Simulation summary

According to SCAN+rVV10, a neutral Te vacancy (site 2 of 2) in Mn2TiCrTe6 (R3) (30-atom cell, from the pure elements) (remark: doubtful: it includes the strain energy of another functional's geometry) has a ΔEf of 1.67 eV. At the BEEF-vdW level, a neutral Pd-on-Sc antisite defect in ScPd4CuGa2 (P4/mmm, No. 123) (32-atom supercell, referenced to the pure elements) (remark: doubtful: it includes the strain energy of another functional's geometry) shows a ΔEf of 1.04 eV. According to HSE06 hybrid DFT, neutral H at an interstitial site in Ba2Au4GaGe3 (P-4m2, No. 115) (30-atom supercell, referenced to the pure elements) (remark: doubtful: it includes the strain energy of another functional's geometry) has a ΔEf of 0.21 eV. At the DFT (PBEsol) level, a neutral vacant Al site (site 6 of 6) in Al6P2As3Sb (Pmm2, No. 25) (24-atom supercell, referenced to the pure elements) shows a ΔEf of 2.66 eV. According to DFT (PBEsol), a neutral Cd vacancy in CdOsF6 (R-3) (32-atom cell, from the pure elements) has a ΔEf of 1.09 eV. At the DFT-LDA level, a neutral vacant Se site (6-fold site) in Ca2Al2Se5 (P-3m1, No. 164) (36-atom supercell, referenced to the pure elements) (remark: doubtful: it includes the strain energy of another functional's geometry) shows a ΔEf of 4.32 eV. At the vdW-DF2 level, neutral He at an interstitial site in ZrTaMo14 (Cmmm, No. 65) (32-atom supercell, referenced to the pure elements) (remark: doubtful: it includes the strain energy of another functional's geometry) shows a ΔEf of 5.26 eV. At the HSE06 hybrid DFT level, a neutral In vacancy (site 2 of 2) in InGaAlSb3 (Pm) (48-atom cell, from the pure elements) (remark: doubtful: it includes the strain energy of another functional's geometry) shows a ΔEf of 2.52 eV.